Q: What does GGA-PBEsol give for LuSc3S4F4 [I4mm]?
A: The incompressibility is 126 GPa.

Q: What does GGA-PBEsol give for Rh2Ru [Immm]?
A: The D(E) averaged from about 0.2 eV below to about 0.2 eV above EF is 0.944 states/eV per atom, the ⟨vF⟩ is 4.875 10⁵ m/s, the arithmetic mean of the Voigt and Reuss shear moduli is 200.3 GPa, the polycrystalline Young's modulus (Hill) is 495.8 GPa, the Poisson's ratio (Voigt–Reuss–Hill average) is 0.238 and the speed of sound (longitudinal, polycrystalline) is 6.783 km s⁻¹.

Task: estimate the PET-OMat-S (machine-learned potential) result for NbMoCu2Al4 [P-4m2].
Answer: incompressibility 135 GPa

Task: estimate the GGA-PBEsol result for ReTiMo2Te8 [Pmm2] (remark: doubtful: it includes the strain energy of another functional's geometry).
Answer: E_f -0.15 eV per atom

Task: estimate the r²SCAN result for CuO [P4_2/mmc] (+4.5% equibiaxial strain in (100)) (remark: doubtful).
Answer: lowest zone-centre optic mode frequency (negative when imaginary) 168.1 cm^-1

Task: estimate the GGA-PBEsol result for BaSrCdB2O6 [Cm].
Answer: arithmetic mean of the Voigt and Reuss shear moduli 37.64 GPa, polycrystalline Young's modulus (Hill) 99.44 GPa, highest phonon frequency at q = 0 for the cell used in the calculation 1239 cm^-1, E_mix (ref. Ba2CdB2O6 and Sr2CdB2O6, both C2/m) 7.606 meV atom⁻¹, Poisson's ratio (Voigt–Reuss–Hill average) 0.321 and speed of sound (longitudinal, polycrystalline) 5.160 km s⁻¹

Q: What does r²SCAN give for Rb3BAs2 [C2/c] (+3.6% shear strain between [001] and [010])?
A: The lowest zone-centre optic mode frequency (negative when imaginary) is 42.52 cm^-1, the average electronic part of the relative permittivity is 4.202 and the orientationally averaged refractive index in the long-wavelength limit is 2.050.

Q: What does rSCAN give for rock-salt ZrC (uniaxial strain ∥ [111]: +1%)?
A: The D(E) averaged from about 0.2 eV below to about 0.2 eV above EF is 0.135 states/eV per atom, the E_strained − E_unstrained is 1.623 meV atom⁻¹ and the uniaxial stress σ (positive in tension) is 4.040 GPa.

Task: estimate the DFT-LDA result for Mg2CdZn2S5 [R3m].
Answer: atomic volume 21.2 Å³ per atom

Task: estimate the PET-OMAD-S (machine-learned potential) result for Ag3NbSe3Te [R3m].
Answer: single-crystal elastic constant C44 15.19 GPa, Poisson's ratio (Voigt–Reuss–Hill average) 0.291, speed of sound (longitudinal, polycrystalline) 2.685 km s⁻¹, shear sound speed (polycrystalline) 1.458 km s⁻¹ and θD from elastic constants 157.9 K

Q: What does GGA-PBEsol give for In2Ga5N7 [R3m]?
A: The θD from elastic constants is 507.3 K.

Q: What does HSE give for cubic MnZrF6 [Fm-3m] (+0.5% equibiaxial strain in (001))?
A: The lowest zone-centre optic mode frequency (negative when imaginary) is 37.72 cm^-1.

Q: What does r²SCAN give for ordered Cs0.25Rb0.5K0.25I [Cmmm]?
A: The E_f is -1.85 eV per atom.

Q: What does EAM (force field) give for hexagonal close-packed Ni (remark: without LO-TO splitting)?
A: The highest optical phonon frequency at Γ is 309 cm^-1.

Task: estimate the SCAN result for ScAl3B8 [P6/mmm] (remark: doubtful: it includes the strain energy of another functional's geometry).
Answer: E_mix (ref. ScB2 and AlB2, both P6/mmm) 8.243 meV atom⁻¹

Task: estimate the GGA-PBEsol result for In3N2As [I-4m2].
Answer: calculated density 6.497 g/cm³, average distance from each atom to its closest neighbor 2.263 Å, length of lattice vector a 3.783 Å, unit-cell edge length c 15.98 Å and first-shell ⟨d⟩ at the In site 2.205 Å

Q: What does MS-B86bl give for ordered Ga0.75Al0.25P0.25As0.75 [Amm2] (-0.75% equibiaxial strain in (001))?
A: The E_strained − E_unstrained is 0.935 meV atom⁻¹ and the average in-plane stress (tensile positive) is -1.095 GPa.

Q: What does HSE12s+SOC give for Cs2Al2P2S [C2/m] (+2% equibiaxial strain in (001)) (remark: without LO-TO splitting)?
A: The highest optical phonon frequency at Γ is 426 cm^-1.

Task: estimate the GGA-PBEsol result for Ga2Al2BP5 [R3m] (remark: doubtful).
Answer: average electronic part of the relative permittivity 9.755 and orientationally averaged refractive index in the long-wavelength limit 3.123

Task: estimate the HSE result for InAl3P3As [P3m1].
Answer: computed direct band gap 2.355 eV

Task: estimate the B3PW91 result for Sr2HgO2Cl2 [C2/m] (+0.5% equibiaxial strain in (001)).
Answer: computed direct band gap 5.647 eV

Q: What does HISS give for MnSi2 [P6422] (remark: doubtful; without LO-TO splitting)?
A: The highest optical phonon frequency at Γ is 343 cm^-1.

Task: estimate the HSE result for MoN [P63/mmc].
Answer: D(E) averaged from about 0.2 eV below to about 0.2 eV above EF 0.277 states/eV per atom

Q: What does HSE give for Nb4Rh [R-3m] (remark: doubtful: it includes the strain energy of another functional's geometry)?
A: The E_f is -0.22 eV per atom.